First-principles data

At the r²SCAN with independent particles and HSE06's gap, at 589 nm level, BaTeS3 (space group P21/m, No. 11) shows a birefringence at 589 nm, if that lies below the direct gap of 0.481 and a refractive index at 589 nm, if that lies below the direct gap of 2.54.